Q: What does HSE give for a Ge atom (bonded to 1 H at 1.66 Å and 4 Ge at 2.43 to 2.78 Å; bonded to the added H; 6.8 Å into the Ge from the interface) at interstitial H (charge -1; 7.8 Å into the Ge from the interface) in a stack of GeO$_2$/Ge(001) stack (remark: one small model of the interface)?
A: The IAO atomic charge of germanium in the electronic ground state is 0.06 e.